DFT results

Crystal & Symmetry & Case & Functional & Result & observed \\
\hline
MgCdTe$_{2}$ & R3m, no. 160 & (0001)-plane biaxial strain: -3% & PBEsol & conduction-band effective mass 0.11 mₑ & - \\
PdP2 & C2/c & +0.5% biaxial strain in the (001) plane & PET-OMat-S (machine-learned potential) & E$_{strained}$ − E$_{unstrained}$ 0.500 meV atom⁻¹; mean in-plane stress σ$_{∥}$ (positive = tensile) 0.936 GPa & - \\
GeSi3 & C2/m & at 3 GPa & PBEsol & atomic volume 20.1 A^3/atom & - \\
GaAlN$_{2}$ & P3m1, no. 156 & (11$\bar{2}$0)-plane biaxial strain: -0.75% & r²SCAN & atomic volume 10.8 A^3/atom & - \\
SrTiO3 & Amm2 & - & PBEsol & formation energy from the elements -3.28 eV per atom & SrTiO3 (cubic, Pm-3m): formation enthalpy = -1684 kJ/mol \\
GeSe2 & I-42d & +3% uniaxial strain along [001] & PBE & lowest zone-centre optic mode frequency (negative when imaginary) 46.10 cm⁻¹ & - \\
GdGaO$_{3}$ & R3c, no. 161 & - & r²SCAN & atomic volume 11.2 A^3/atom & - \\
AuScZn2 & Fm-3m & - & revPBE & atomic volume 16.9 A^3/atom & - \\
CoCl$_{2}$ & - & two-dimensional structure & HSE06 & maximum local spin moment 2.677 μB & - \\
LaPt & Cmcm, no. 63 & - & PBE & DOS within ~0.2 eV of E$_{F}$ 0.760 states/eV per atom; ⟨v$_{F}$⟩ 5.269 10⁵ m/s & - \\
Li$_{2}$PbHfSe$_{4}$ & Pmm2, no. 25 & - & GLLB-SC & calculated VBM–CBM gap 1.09 eV & - \\
In2NAs & Pmn21 & +3.6% biaxial strain in the (001) plane & PBE & lowest zone-centre optic mode frequency (negative when imaginary) 43.28 cm⁻¹ & - \\